{"formula": "Al3Pt", "sg": "Pmmn", "xc": "DFT (LDA)", "average volume per atom [Å³ per atom]": 15.3}
{"formula": "ScAgS2", "sg": "P3m1", "xc": "DFT (r2SCAN)", "average volume per atom [Å³ per atom]": 20.9}